{"compound": "Ir", "space_group": "Fm-3m", "system": "freestanding (100) thin film (t = 1.16 nm), 6 atomic planes, ordered array of 6.7 Cl adatoms per nm² on the upper surface, at 300 K, current flow in the [011] direction", "method": "PBEsol on rescaled r2SCAN geometries", "remark": "not checked against measurements", "ballistic conductance per width [G₀/nm]": 17.3, "ballistic conductance per cross-sectional area [×10¹⁵ S/m²]": 1.17, "ratio to the bulk's ballistic conductance per area": 0.571, "ratio to the bulk's conductivity (at the same constant relaxation time)": 0.391, "ratio to the clean film's ballistic conductance (along the same crystal direction)": 0.672}